Calculated properties

At the r2SCAN with semicore states level, an O atom (bonded to 4 In at 2.15 to 2.39 Å) in a-InGaZnO (In:Ga:Zn = 4:1:1) (no defects, quench #4) (remark: such values missed their lab check; a learned potential made the glass) shows a ¹⁷O quadrupolar coupling constant C_Q of 2.77 MHz.
According to LAK on r2SCAN geometries, an O atom (bonded to 2 Ga and 1 Zn at 1.82 to 2.01 Å) (the higher in coupling of 2 such) in amorphous InGaZnO4 of low density (4.75 g/cm³) (defect-free, quenched sample 2) (remark: such values missed their lab check; a learned potential made the glass) has a ¹⁷O quadrupolar coupling constant C_Q of 5.42 MHz.
According to LAK on r2SCAN geometries, an O atom (bonded to 4 Ga at 1.93 to 2.17 Å) in am-Ga2O3 (no defects, quench #3) (remark: such values missed their lab check; a learned potential made the glass) has a ¹⁷O quadrupolar coupling constant C_Q of 3.27 MHz.
At the r²SCAN level, an O atom (bonded to 3 In; 3.59 Å from the defect) at an O vacancy (charge +2; the missing O was bonded to 3 In and 1 Zn; nearest metals Zn at 2.1 Å, In at 2.2 Å, In at 2.3 Å, In at 2.3 Å and Ga at 3.4 Å) in a-InGaZnO (In:Ga:Zn = 10:1:1) (remark: such values missed their lab check; a learned potential made the glass) shows a ¹⁷O quadrupolar coupling constant C_Q of 4.78 MHz and an electric field gradient asymmetry parameter of 0.48.
According to HSE06 on r2SCAN geometries, an O atom (bonded to 2 In and 1 Ga at 1.82 to 2.18 Å) in a-InGaZnO (In:Ga:Zn = 2:2:1) (no defects, quench #1) (remark: such values missed their lab check; a learned potential made the glass) has a ¹⁷O quadrupolar coupling constant C_Q of 6.34 MHz.
At the LAK on r2SCAN geometries level, an O atom (bonded to 2 In, 1 Ga and 1 Zn at 1.78 to 2.47 Å) in amorphous In-Ga-Zn oxide (In:Ga:Zn = 3:2:1) (defect-free, quenched sample 2) (remark: such values missed their lab check; a learned potential made the glass) shows a ¹⁷O quadrupolar coupling constant C_Q of 4.17 MHz.
At the r²SCAN level, an O atom (bonded to 4 Zn; 3.95 Å from the defect) at an O vacancy (charge +2; the missing O was bonded to 1 In and 3 Zn; nearest metals In at 2.0 Å, Zn at 2.4 Å, Zn at 2.4 Å, Zn at 2.5 Å and Zn at 3.1 Å) in a-InGaZnO (In:Ga:Zn = 1:1:4) (remark: such values missed their lab check; a learned potential made the glass) shows a ¹⁷O quadrupolar coupling constant C_Q of -2.02 MHz and an electric field gradient asymmetry parameter of 0.73.
At the LAK on r2SCAN geometries level, an O atom (bonded to 2 In and 2 Zn; 3.98 Å from the defect) at interstitial H (charge -1; as a hydroxyl; nearest metals Zn at 2.4 Å, Zn at 2.5 Å, Zn at 2.6 Å, Zn at 2.6 Å and Zn at 2.7 Å) in amorphous indium zinc oxide with an atomic In:Zn ratio of 1:3 (remark: such values missed their lab check; a learned potential made the glass; it may ionize in a larger cell; metals trap two of the electrons, and in HSE06 such forms are almost never as stable as charge +1) shows a ¹⁷O quadrupolar coupling constant C_Q of 3.17 MHz.
According to HSE06 on r2SCAN geometries, an O atom (bonded to 3 In and 1 Ga at 1.85 to 2.39 Å) in a-InGaZnO (In:Ga:Zn = 2:1:3) (no defects, quench #1) (remark: such values missed their lab check; a learned potential made the glass) has a ¹⁷O quadrupolar coupling constant C_Q of -3.30 MHz.
At the LAK on r2SCAN geometries level, an O atom (bonded to 1 In, 1 Ga and 1 Zn; 3.61 Å from the defect) at an O vacancy holding one H (charge +1; as H on metal; the missing O was bonded to 2 In and 2 Zn; nearest metals Zn at 1.8 Å, Zn at 2.0 Å, In at 2.3 Å, In at 2.6 Å and Ga at 3.4 Å) in a-InGaZnO (In:Ga:Zn = 2:1:1) (remark: such values missed their lab check; a learned potential made the glass) shows a ¹⁷O quadrupolar coupling constant C_Q of 4.92 MHz.
At the LAK on r2SCAN geometries level, an O atom (bonded to 3 In and 1 Zn at 1.91 to 2.29 Å) in a-InGaZnO (In:Ga:Zn = 3:1:2) (no defects, quench #3) (remark: such values missed their lab check; a learned potential made the glass) shows a ¹⁷O quadrupolar coupling constant C_Q of -1.53 MHz.
According to HSE06 on r2SCAN geometries, an O atom (bonded to 1 Ga and 2 Zn; 2.63 Å from the defect) at interstitial H (charge -1; as H on metal; nearest metals Zn at 1.7 Å, Zn at 1.7 Å, Ga at 2.8 Å, Ga at 3.0 Å and Ga at 3.4 Å) in a-InGaZnO (In:Ga:Zn = 1:3:2) (remark: such values missed their lab check; a learned potential made the glass; usually not the lowest form at this charge; the sign means little, as η is near 1) has a ¹⁷O quadrupolar coupling constant C_Q of 4.56 MHz.